When the band of the bend of OH bonded to Hf and Si (one mode per cell) at the reacting site after the step O-HfCl3* + H2Se → O-HfCl2(SeH)* + HCl (earlier: HfCl4 binds at O-H and loses Cl as HCl) on (101)-oriented alpha-cristobalite SiO2 with 4.9 Q3 Si-OH surface sites per nm² (1.6 nm² surface cell) is calculated with HSE06-D3(BJ) (remark: not checked against measurements; the product may have lower forms), the IR intensity per cell with the field normal to the surface is 130 km/mol. We ran r2SCAN with HSE06 band edges on a Mn interstitial (Mn_i) in Al7ScN8 [Cm] (alloy with an ordered atomic arrangement) (remark: a lower state may be missing) and found that its ZPL energy for hole capture by the +1 charge state is 3.02 eV, its Franck–Condon shift for hole capture at charge +1 is 0.51 eV, its avg. phonon energy (h⁺ capture at q = +1) is 87 meV, its lower limit of the Huang-Rhys parameter for hole capture at q = +1 is 5.9, its crossing-point barrier for nonradiative multiphonon hole capture by the center in charge state +1 is 3.09 eV and its full width at half maximum of the emission band at 300 K for hole capture at charge +1 is 0.51 eV. When PCH3* → CH3* + P* on θ-CuAl2(101) (Al/Cu-terminated) is calculated with r2SCAN+rVV10//rev-vdW-DF2 (remark: the same calculation in rev-vdW-DF2 missed its lab check), the barrier height from the adsorbed reactant to the transition state is 1.28 eV. When a defect pair of a substitutional Te dopant and an O interstitial (Te_Si–O_i) in diamond cubic silicon [Fd-3m] (charge +1, spin 1/2, about Cs symmetry, nucleus: Si with 4 Si at 2.35 to 2.36 Å, 5.75 Å from the atom with the most spin, mean of 2 alike, the lower in isotropic coupling's size of 2 such) is calculated with DD-PBE0 on HSE06 geometries (remark: probably depends on the cell's size; the isotropic part lacks core polarization), the ²⁹Si a_iso is -18.4 MHz and the axial component b of the ²⁹Si hyperfine tensor (A∥ = a + 2b) is -0.51 MHz. We ran r2SCAN with HSE06 band edges on Pt incorporated on the Al sublattice (Pt_Al) in Al3InP4 [P-43m] (alloy with ordered site occupancies, growth conditions best suited to forming the defect, μ_Pt − μ_Pt(elemental) = -1.34 eV, μ_Al − μ_Al(elemental) = -0.98 eV) (remark: not checked against measurements) and found that its formation energy (charge +2, Fermi level at VBM) is 1.88 eV, its formation energy (charge +1, Fermi level at VBM) is 1.99 eV, its formation energy (charge 0, Fermi level at VBM) is 2.77 eV, its formation energy (charge -1, Fermi level at VBM) is 4.12 eV, its formation energy (charge -2, Fermi level at VBM) is 6.11 eV and its formation energy (charge -3, Fermi level at VBM) is 8.72 eV. When Ag incorporated on the Zr sublattice (Ag_Zr) in t-zirconia is calculated with DD-RSH-CAM (remark: less sure for a partly filled d or f shell), the (+1/-2) defect level above the top of the valence band is 2.28 eV and the (+1/-2) defect level below the bottom of the conduction band is 4.35 eV. We ran PBEsol at r2SCAN's lattice on P on Si's site next to P on Si's site in HfSiO4 [I41/amd] (charge 0, C1 symmetry) (remark: the structure may be metastable in r2SCAN) and found that its average P–O bond length (4 bonds) for the defect P atom closer to its nearest O is 1.549 Å and its mean P–O distance over 3 neighbors of the defect P with the longer nearest-O distance is 1.595 Å. We ran PBEsol on HSE06 geometries on a Ge dangling bond (backed by two Si and one Ge) (charge -1; 0.7 Å into the Si0.5Ge0.5 from the interface; nearest its centre are Ge at 0.0 Å, Si at 2.5 Å and Si at 2.5 Å) in a stack of SiO2 on relaxed Si0.5Ge0.5(001) (remark: atoms' shifts narrowly missed their lab check; one small model of the interface; the alloy is an ordered stand-in) and found that its initial-state contribution to the defect-induced O 1s binding-energy shift ΔE_B of an individual atom 3.4 Å from the defect center (algebraically higher of 2 distinct shifts at that distance) is -0.52 eV, its change in O 1s binding energy on introducing the defect (initial-state model, single atom, lower in value of 2 kinds of site 3.5 Å from the defect centre) is -0.61 eV, its initial-state contribution to the defect-induced O 1s binding-energy shift ΔE_B of an individual atom 3.5 Å from the defect center (algebraically higher of 2 distinct shifts at that distance) is -0.31 eV, its defect-induced Si 2p core-level binding-energy shift without final-state effects, for an individual atom 3.7 Å from the defect centre is -0.31 eV, its defect-induced Ge 2p core-level binding-energy shift without final-state effects, for an individual atom 3.8 Å from the defect centre is -0.34 eV and its defect-induced Si 2p core-level binding-energy shift without final-state effects, for an individual atom 3.8 Å from the defect centre is -0.36 eV. When Cu incorporated on the Al sublattice (Cu_Al) in rhombohedral lanthanum aluminate (M_tot = 1 μ_B at q = +1, M_tot = 2 μ_B at q = 0) is calculated with DD-r2SCAN (remark: from an extrapolated curve; such values missed their lab check), the reorganisation energy λ for q = +1, starting at the q = 0 equilibrium geometry is 0.70 eV and the Huang–Rhys factor in charge state +1, starting from the geometry of charge state 0 is 14. We ran r2SCAN with semicore states on a Ga atom (bonded to 5 O at 1.88 to 2.10 Å) in amorphous Ga-Zn oxide (Ga:Zn = 2:1) (defect-free, quenched sample 5) (remark: such values missed their lab check; a learned potential made the glass; the sign means little, as η is near 1) and found that its ⁷¹Ga quadrupole coupling C_Q (eQV_zz/h) is -10.4 MHz. When the aqueous oxidation of the Si-H bond of Si(GeH3)3-H (a cluster model of SiGe) by H2SO5 (3 further explicit waters, etchant at 1 mol/L, its parts already together, one-step oxidation) is calculated with ωB97M-V/SMD//B3LYP-D4 (remark: this method missed its lab check; probably too high, as this functional overestimates saddles with a long O-O bond), the electronic energy of the transition state relative to the separated reactants (Si-O forms, H-O forms, Si-H breaks, O-O breaks and 2 H transfers) is 87.5 kJ/mol. We ran rev-vdW-DF2//r2SCAN+rVV10 on the reaction AsHC(CH3)3* → AsH* + H* + CH2C(CH3)2(g) (β-hydride elimination; the group's β H atom goes to a surface P atom that is bonded to its site) at two bonded surface atoms (Ga-AsHC(CH3)3 and P-H) on otherwise adsorbate-free GaP(110) surface (1.25 nm² supercell) (remark: not checked against measurements; a lower path may exist) and found that its E_act is 2.40 eV and its barrier for the back reaction of the adsorbed products is 0.76 eV.